Compound & Space group & Case & Functional & Remark & Effective mass of electrons [mₑ] \\
\hline
bismuth tungstate (Bi2WO6) & Cmce & ε = +2% along [001], all other strain components zero & DFT-PBEsol & - & 0.31 \\
ScZnAlC2 & P-4m2 & - & DFT-PBEsol & - & 0.47 \\
h-BN & P63/mmc & at 2 GPa & DFT-PBE & - & 0.45 \\
LiAgP2S6 & C2 & (010) plane strained biaxially by -1.5%, remaining dimensions unchanged & GLLB-SC & - & 1.61 \\
CsPt2Se3 & R-3m & (0001) plane strained biaxially by +1%, remaining dimensions unchanged & DFT-PBE & - & 0.41 \\
ordered AlSe0.5S0.5 & R3m & (0001) in-plane biaxial strain of +2.4% & PBE+D4 & - & 0.46 \\
CuNbO3 & R-3c & - & DFT (r2SCAN) & - & 0.53 \\
PbAl2ZrO6 & R32 & - & DFT (LDA) & - & 1.35 \\
K2TeBr6 & Fm-3m & at 2 GPa & SCAN & - & 0.28 \\
Sn3Ge3N8 & Pm & -2.25% biaxial strain in the (001) plane, other dimensions held & DFT-PBEsol & - & 0.18 \\
GeSi3 & R3m & - & DFT-PBEsol & - & 0.26 \\
BeLa2Sb2Te & P-6m2 & at 6 GPa & r2SCAN+SOC & doubtful: the gap is so narrow that the bands may be inverted & 0.47 \\
ordered K1.5Na1.5Cu3As2 & Cm & - & PBE+D3 & doubtful & 0.31 \\
ordered Sn0.2Ge0.8S0.2Te0.8 & R3m & (11-20) plane strained biaxially by +1.5%, remaining dimensions unchanged & rev-vdW-DF2 & - & 0.29 \\
zinc silicon nitride (ZnSiN2) & P3m1 & - & DFT-PBEsol & - & 0.25 \\
ordered PbZr0.5Ti0.5O3 & P4/mmm & - & DFT-PBE & doubtful & 0.77 \\